Calculations on C7H13CoN6 (#11) with r2SCAN+rVV10 shifted to the HSE06 gap yield a static refractive index n(0) of 1.63, a high-frequency relative permittivity of 2.66, a refractive index n (λ = 589 nm) of 1.65, a static electronic birefringence of 0.043, a 589 nm birefringence of 0.047 and an Abbe value of 50.

Calculations on TlCu2AsBr6 (R-3) with r2SCAN+rVV10 shifted to the HSE06 gap yield a static refractive index n(0) of 2.38, a high-frequency relative permittivity of 5.65, a refractive index n (λ = 589 nm) of 2.69, a static electronic birefringence of 0.216, a 589 nm birefringence of 0.358 and a direct absorption onset at α = 1 μm⁻¹ of 2.58 eV.

Calculations on K3In2As3 (#64) with r2SCAN+rVV10 shifted to the HSE06 gap yield a static refractive index n(0) of 2.78, a high-frequency relative permittivity of 7.71, a refractive index n (λ = 589 nm) of 3.32, a static electronic birefringence of 0.228, a 589 nm birefringence of 0.540 and a direct absorption onset at α = 1 μm⁻¹ of 1.58 eV.

With r2SCAN shifted to the HSE06 gap, we obtain for AgMgF6 (P-1) a static refractive index n(0) of 1.94, a high-frequency relative permittivity of 3.77, a refractive index n (λ = 589 nm) of 2.17, a static electronic birefringence of 0.116, a 589 nm birefringence of 0.249 and a direct absorption onset at α = 1 μm⁻¹ of 2.14 eV.

With r2SCAN shifted to the HSE06 gap with spin–orbit coupling, we obtain for PbCd(SeO3)2 (#148) a static refractive index n(0) of 2.06, a high-frequency relative permittivity of 4.24, a refractive index n (λ = 589 nm) of 2.13, a static electronic birefringence of 0.122, a 589 nm birefringence of 0.122 and an Abbe value of 21.

With r2SCAN shifted to the HSE06 gap, we obtain for Lu(IO3)F2 (#5) a static refractive index n(0) of 1.90, a high-frequency relative permittivity of 3.61, a refractive index n (λ = 589 nm) of 1.93, a static electronic birefringence of 0.122, a 589 nm birefringence of 0.131 and an Abbe value of 38.

With r2SCAN+rVV10 shifted to the HSE06 gap, we obtain for NaOH·H2O (#61) a static refractive index n(0) of 1.47, a high-frequency relative permittivity of 2.16, a refractive index n (λ = 589 nm) of 1.48, a static electronic birefringence of 0.037, a 589 nm birefringence of 0.040 and an Abbe value of 65.

Calculations on CsAc(SO4)2 (#11) with r2SCAN shifted to the HSE06 gap yield a static refractive index n(0) of 1.62, a high-frequency relative permittivity of 2.64, a refractive index n (λ = 589 nm) of 1.64, a static electronic birefringence of 0.015, a 589 nm birefringence of 0.016 and an Abbe value of 76.

With r2SCAN shifted to the HSE06 gap, we obtain for BaCu(PO4)Cl (#19) a static refractive index n(0) of 1.74, a high-frequency relative permittivity of 3.04, a refractive index n (λ = 589 nm) of 1.77, a static electronic birefringence of 0.044, a 589 nm birefringence of 0.051 and an Abbe value of 34.

Calculations on Pb5ZnGa6S15 (#40) with r2SCAN shifted to the HSE06 gap yield a static refractive index n(0) of 2.62, a high-frequency relative permittivity of 6.86, a refractive index n (λ = 589 nm) of 2.82, a static electronic birefringence of 0.057, a 589 nm birefringence of 0.084 and an Abbe value of 10.

With r2SCAN shifted to the HSE06 gap, we obtain for CuNbF6 (#148) a static refractive index n(0) of 2.15, a high-frequency relative permittivity of 4.62, a refractive index n (λ = 589 nm) of 3.92, a static electronic birefringence of 0.119, a 589 nm birefringence of 1.609 and a direct absorption onset at α = 1 μm⁻¹ of 1.96 eV.

With r2SCAN+rVV10 shifted to the HSE06 gap, we obtain for Li2AgI3 (#9) a static refractive index n(0) of 1.91, a high-frequency relative permittivity of 3.66, a refractive index n (λ = 589 nm) of 1.97, a static electronic birefringence of 0.003, a 589 nm birefringence of 0.004 and an Abbe value of 23.